DFT results

clean Ru(0001) surface, reaction triazole → C2H3N3* (with its ring open; triazole = 1,2,4-triazole), 1.01 nm² cell by RPBE//r²SCAN+rVV10 (remark: not checked against measurements) → ΔE, separated reactants → adsorbed products, annealed surface -1.58 eV
reaction Ir(EtCp)(chd)* + O* → Ir(chd)* + cyclo[C(CH2CH3)(O)CHCHCHCH]* on Ir(111), chd: 1,3-cyclohexadiene by optB88-vdW//rev-vdW-DF2 (remark: this method puts whole depositions too far uphill) → ΔE of reaction with adsorbates at infinite separation -2.35 eV
bare Mo(110), reaction IiPr → C9H15N2* + H* (by C-H scission; IiPr = 1,3-diisopropylimidazol-2-ylidene), 1.12 nm² cell by rev-vdW-DF2//r²SCAN+rVV10 (remark: not checked against measurements) → ΔE, separated reactants → adsorbed products, annealed surface -3.87 eV
amorphous HfO2 film surface with an areal OH density of 6.7/nm², reaction O-H* + HfCp(NMe2)3 → O-Hf(C5H5)(NMe2)2* + HNMe2 (HfCp(NMe2)3 = (cyclopentadienyl)tris(dimethylamido)hafnium) at a full inhibitor layer of CF3COOH (bound by CF3COOH + OH* → C2O2F3* + H2O; 4.2 per nm²), 1.19 nm² cell by r²SCAN+rVV10 (remark: not checked against measurements; a surface atom is drawn up, over an unknown barrier; one patch of a glass that a learned potential made) → ΔE_rxn (separated reactants → adsorbed products) -0.45 eV, reaction energy including product desorption, relative to the separated reactants 0.09 eV
cleavage of one Al–I bond of Al(acac)I2* to yield Al(acac)I* and I* on the Al/Ni-terminated (110) surface of NiAl, acac: acetylacetonate by RPBE//rev-vdW-DF2 (remark: this method puts whole depositions too far uphill) → ΔE of reaction with adsorbates at infinite separation -1.75 eV
amorphous SiO2 film surface with an areal OH density of 4.1/nm², reaction Ru(acac)2(CO)2 → Ru(acac)2(CO)* + CO (Ru(acac)2(CO)2 = bis(acetylacetonato)dicarbonylruthenium) at a full inhibitor layer of acetic acid (bound by AcOH + OH* → C2H3O2* + H2O; 3.4 per nm²), 1.45 nm² cell by rev-vdW-DF2//r²SCAN+rVV10 (remark: not checked against measurements; one patch of a glass that a learned potential made; the slab has a lower form) → ΔE_rxn (separated reactants → adsorbed products) 1.35 eV
Al(CH3)Cl* → Al(CH3)* + Cl* on Cu(111) by RPBE//rev-vdW-DF2 (remark: this method puts whole depositions too far uphill) → ΔE of reaction with adsorbates at infinite separation 0.32 eV
CHCHCCHCHC_ad → CCHCHCCHC_ad + H_ad on TiSi2(021) (C49 phase, Si termination, axes b > c > a) by rev-vdW-DF2 (remark: not checked against measurements; the surface itself rearranges) → ΔE of reaction with adsorbates at infinite separation 0.50 eV
the reaction SiCl* → Cl* + Si* on Rh(211) by RPBE//rev-vdW-DF2 (remark: not checked against measurements) → ΔE of reaction with adsorbates at infinite separation -0.28 eV